DFT results

Q: What does rSCAN give for Zn4Te3S (P-43m) ((001)-plane biaxial strain: -1.6%)?
A: The hole mass (harmonic mean over directions) is 0.252 m_e.

Task: estimate the GGA-PBE result for CuAgBr2 (R3m) (uniaxially strained by +0.75% along [0001]).
Answer: mean electron mass 0.14 electron masses